First-principles data

Y2Na2S2TeSe [Amm2] by DFT (PBEsol) -> hole effective mass mh* harmonically averaged over directions 0.331 m0, Voigt–Reuss–Hill shear modulus 32.20 GPa, Hill Young's modulus EH 80.74 GPa, highest Γ-point phonon frequency of the simulation cell 297.5 cm-1, formation energy referenced to the Cmmm phases of YNaSSe and YNaSTe 2.019 meV atom⁻¹, VRH Poisson's ratio 0.254
YAl2GaN4 [Pm] by MVS -> hole effective mass mh* harmonically averaged over directions 2.253 m0
CaMg2P2O8 [P-3] by DFT (PBEsol) (remark: doubtful) -> hole effective mass mh* harmonically averaged over directions 3.926 m0
In6AlAs6P [R3m] by DFT (r2SCAN) -> hole effective mass mh* harmonically averaged over directions 0.085 m0